DFT results

r²SCAN+rVV10 run on bare (110)-oriented molybdenum surface, surface Mo atom (bonded to 10 Mo, and to C and Co of the adsorbate; level with the adsorbate-free surface's top heavy atom) beside the adsorbed product of the step CCTBA → CO* + C11H10Co2O5* (CCTBA dissociates at its Co-C bond), surface concentration Γ = 0.89 nm⁻² (remark: the product may have lower forms) finished: shortest bond length Mo-Mo = 2.62 Å, longest bond length Mo-Mo = 3.20 Å, bond length Mo-C (to the adsorbate) = 2.07 Å, bond length Mo-Co (to the adsorbate) = 2.73 Å